Calculated properties

[transition-state theory on optB88-vdW//r2SCAN+rVV10] amorphous MoO3 with 4.1 × 10¹⁴ OH/cm² (model of Mo native oxide), reaction O-H* + MoCl5 → O-MoCl4* + HCl at a full inhibitor layer of aniline (bound by aniline + OH* → C6H6N* + H2O; 2.7 per nm²), less one molecule per cell,, 1.46 nm² periodic slab, gas held at 10 Pa (remark: not checked against measurements; from a constrained structure, not a true saddle; one patch of a glass that a learned potential made; the constraint may raise the top; with estimated vibrations): Arrhenius activation energy of the reaction from the adsorbed state (400 °C) = 1.07 eV, log10 of the rate constant of the reaction from the adsorbed state in s⁻¹ (400 °C) = 5.2, log10 of the reverse rate constant in s⁻¹ (400 °C) = 10.5, log10 of the reaction probability per collision (400 °C) = 0.0
[DFT-r2SCAN] copper oxide Cu2O (Pn-3m), ruthenium interstitial defect (remark: the spin is unsure; a lower state may be missing; the guest may have taken a host atom's site): unpaired electrons (charge 0) = 2, local moment on the Ru atom (charge 0, in its PAW sphere) = 1.61 μB
[DFT (LDA)] lanthanum-doped wurtzite Al0.67Sc0.33N (8.33% of cation sites), (0001) film, -1% biaxial strain, one Al28Sc16La4N48 SQS, lowest-barrier unconstrained switching path found, 48 f.u. (remark: not checked against measurements): switching barrier = 62.9 meV per formula unit
[HSE06-D3//r2SCAN+rVV10] dicobalt hexacarbonyl tert-butylacetylene adsorbed on Si(100)-(2×1), with one H on each dimer atom, associative (non-dissociative) adsorption at 0.42 nm⁻² (remark: not checked against measurements): adsorption energy (negative if bound) = -0.73 eV
[r2SCAN+rVV10] one Rh atom on free-standing graphene with a six-atom hole (one ring) whose 6 rim atoms each carry one H, where it lands (remark: this method missed its lab check): distance from the sheet's mid-plane = 1.59 Å
[r2SCAN+rVV10//rev-vdW-DF2] reaction 7 Al(CH3CH(CH2)CH3)3(g) + TiF4(g) → Al3Ti(s) + 4 Al(CH3CH(CH2)CH3)2F(g) + 13 CH3C(CH2)CH3(g) + 13/2 H2(g) (remark: this method missed its lab check, putting depositions too far uphill): electronic reaction energy = 8.62 eV, reaction free energy with each gas at 1 bar (200 °C) = -4.32 eV, reaction free energy with each gas at 1 bar (300 °C) = -6.63 eV, reaction free energy with each gas at 1 bar (400 °C) = -8.95 eV
[ωB97M-V//ωB97X-D3(BJ)] gaseous GaCl(NMe2)2, name: chlorobis(dimethylamido)gallium: Ga 4p share of the extra electron's orbital in the relaxed anion = 35 %, Ga 4s share of the extra electron's orbital in the relaxed anion = 26 %, N 2p share of the extra electron's orbital in the relaxed anion = 17 %, Cl 3p share of the extra electron's orbital in the relaxed anion = 8 %, share of the extra electron's orbital in the relaxed anion that lies outside the free atoms' occupied shells = 6 %, root-mean-square radius of the extra electron's orbital in the relaxed anion = 2.1 Å
[r2SCAN+rVV10] In4AsP3 (P-43m), nitrogen interstitial defect, chemically ordered alloy (remark: this charge state isn't settled): distance from the N atom to its nearest neighbour, P (charge +1) = 1.61 Å
[DFT-r2SCAN] titanium aluminum carbide Ti2AlC (P6_3/mmc), oxygen interstitial defect, p(H2O) = p(H2) = 1 bar, assuming no compound formation (remark: not checked against measurements; beyond the dilute limit, so only a formal value): log10 of the solubility in O atoms per host atom (100 °C) = 20.9, log10 of the solubility in O atoms per host atom (400 °C) = 10.4, log10 of the solubility in O atoms per host atom (800 °C) = 5.7
[DFT-HSE06] H interstitial near the amorphous ZrO2/amorphous Al2O3 interface, amorphous Al2O3 layer, 2.7 Å away from interface 1, bonded to 1 oxygen when the charge is +1 and to 1 aluminum when it is -1 (remark: one site in one model): net spin moment (charge state -1) = 0.00 μB, length of the H atom's shortest bond, to Al (charge state -1) = 1.635 Å, intrinsic atomic orbital (IAO) charge of the H atom (charge state -1) = -0.28 e
[transition-state theory on r2SCAN+rVV10] non-crystalline SiO2 with 4.1 surface OH groups per square nanometer, reaction O-H* + HfI4 → O-HfI3* + HI at a full inhibitor layer of butylphosphonic acid (bound by BuPO3H2 + OH* → PC4H10O3* + H2O; 3.4 per nm²), less one molecule per cell,, 1.45 nm² periodic slab, gas held at 10 Pa (remark: not checked against measurements; an unconfirmed saddle; one patch of a glass that a learned potential made; the separated products may be too high; the slab has a lower form; with estimated vibrations): log10 of the net rate per site in s⁻¹, ignoring competing reactions (150 °C) = -4.8, log10 of the net rate per site in s⁻¹, ignoring competing reactions (250 °C) = -1.3, log10 of the net rate per site in s⁻¹, ignoring competing reactions (350 °C) = 1.0
[B3LYP-D4/C-PCM] transition state 2 for aqueous-phase rupture of the Ge–Si bond by F⁻ in a GeH(SiH3)2-SiH3 cluster representing SiGe, 3 further explicit waters, etchant at 1 mol/L, direct path with no adduct; at this point: H transfer: Ge-Si distance (bond to the leaving group) = 4.177 Å, magnitude of the imaginary frequency = 950 cm-1
[RPBE//rev-vdW-DF2] Ti(CH3)Cl* → TiCl* + CH3* reaction on aluminum-terminated γ-TiAl(110) (remark: may include the slab's own magnetism): activation barrier from the adsorbed reactant = 0.95 eV
[r2SCAN+rVV10] AlN (wurtzite), Zn content 16.7% and Hf content 16.7% of cation sites, fully relaxed Al32Zn8Hf8N48 supercell, one special quasi-random structure: static permittivity perpendicular to c (at fixed strain) = 9.48, static permittivity along c (at fixed strain) = 12.92
[HSE06 ΔSCF] HfO2 on InGaZn4O7 (both amorphous), mean line of the regular O atoms inside the amorphous HfO2 in a stack (remark: one small model of the interface; includes this model's interface dipole): core-level O 1s binding-energy shift (relative to the mean line inside the amorphous InGaZn4O7) = -0.56 eV
[PBE0-D3(BJ)//ωB97X-D3(BJ)] gas-phase electron-impact dissociative ionization RuFCl + e⁻ → F⁺ + RuCl + 2e⁻ (remark: not checked against measurements): thermochemical threshold energy at 0 K = 22.24 eV